Simulation summary

InGaAl2O6 (Cm), neutral missing Al atom (VAl) (4-fold site), 30-atom host supercell, chemical potentials taken from the elemental phases
functional: MACE-MPA-0 (machine-learned potential)
E_form: 12.04 eV

Ta2Nb4AsP5 (Cm), neutral missing P atom (VP) (site 4 of 5), 36-atom host supercell, chemical potentials taken from the elemental phases
functional: GGA-PBEsol
remark: doubtful: it includes the strain energy of another functional's geometry
E_form: 4.54 eV

Sn2Si3C4Ge (Cm), neutral Ge-on-Si antisite defect (GeSi) (site 2 of 3), 30-atom host supercell, chemical potentials taken from the elemental phases
functional: AM05
remark: doubtful: it includes the strain energy of another functional's geometry
E_form: 1.06 eV

MgCuAl4O8 (F-43m), neutral missing O atom (VO) (next to 3 Al and 1 Mg), 28-atom host supercell, chemical potentials taken from the elemental phases
functional: MACE-MPA-0 (machine-learned potential)
E_form: 6.12 eV

chalcopyrite copper gallium disulfide, neutral native Cu interstitial (Cu(i)), 32-atom host supercell, chemical potentials taken from the elemental phases
functional: MACE-MPA-0 (machine-learned potential)
E_form: 1.43 eV

cuprite dicopper oxide, neutral native O interstitial (O(i)), 24-atom simulation cell, O-rich chemical potentials
functional: SevenNet-l3i5 (machine-learned potential)
E_form: 0.01 eV

Si7Ge6Sn (Cm), neutral missing Si atom (VSi) (site 7 of 7), 42-atom host supercell, chemical potentials taken from the elemental phases
functional: r²SCAN
remark: doubtful: it includes the strain energy of another functional's geometry
E_form: 3.15 eV

LiAgTa2O6 (R3), neutral missing Ta atom (VTa) (site 2 of 2), 40-atom host supercell, chemical potentials taken from the elemental phases
functional: GGA-PBEsol
E_form: 13.20 eV

InGaZnO4 (R3m), neutral In interstitial, under +0.8% of biaxial strain in the (0001) plane (on the ordered crystal's own axes), 28-atom cell, from the pure elements
functional: r²SCAN
E_form: 5.41 eV

InAlN2 (P3m1), neutral Al-on-In antisite defect (AlIn) (site 2 of 4), 48-atom host supercell, chemical potentials taken from the elemental phases
functional: MACE-MPA-0 (machine-learned potential)
E_form: -3.43 eV

HgZnSeTe (R3m), neutral Cu interstitial defect (Cu(i)), 28-atom host supercell, chemical potentials taken from the elemental phases
functional: WC
remark: doubtful: it includes the strain energy of another functional's geometry
E_form: 1.01 eV

SnSi11 (Cm), neutral Sn-on-Si antisite (site 7 of 11), 36-atom cell, Si-rich
functional: PET-MAD-S 1.6 (machine-learned potential)
E_form: -1.51 eV